LaPd2As2 (I4/mmm), +4.5% biaxial strain in the (001) plane, other dimensions held / DFT (r2SCAN) / D(E) averaged from about 0.2 eV below to about 0.2 eV above EF 0.335 states/eV per atom / energy difference ΔE with respect to the unstrained lattice 51.75 meV/atom / mean biaxial stress (tension positive) 8.463 GPa
cubic perovskite BaCrO₃ / DFT-PBEsol (remark: not the ground state) / D(E) averaged from about 0.2 eV below to about 0.2 eV above EF 0.670 states/eV per atom / spin polarisation near the Fermi level 99.09 % / maximum spin magnetic moment on a single atom 1.633 μ_B
Ge₃NiPd₃Pt₂ (Pm, monoclinic) / AM05 / D(E) averaged from about 0.2 eV below to about 0.2 eV above EF 0.245 states/eV per atom
WVN2 (P3m1) / DFT (r2SCAN) / D(E) averaged from about 0.2 eV below to about 0.2 eV above EF 0.626 states/eV per atom / Fermi velocity averaged over the Fermi surface 2.560 10⁵ m/s
Hf4CP3 (Pmmm) / rSCAN / D(E) averaged from about 0.2 eV below to about 0.2 eV above EF 0.357 states/eV per atom
Mo₃N₄Ta (R-3m, rhombohedral) / PW91 / D(E) averaged from about 0.2 eV below to about 0.2 eV above EF 0.668 states/eV per atom
N₃P₂Sc₅ (R-3m, rhombohedral) / LAK / D(E) averaged from about 0.2 eV below to about 0.2 eV above EF 0.190 states/eV per atom
AuGa₃Sm (I-4m2, tetragonal) / DFT-PBE / D(E) averaged from about 0.2 eV below to about 0.2 eV above EF 1.786 states/eV per atom / spin polarisation near the Fermi level 81.06 % / maximum spin magnetic moment on a single atom 5.444 μ_B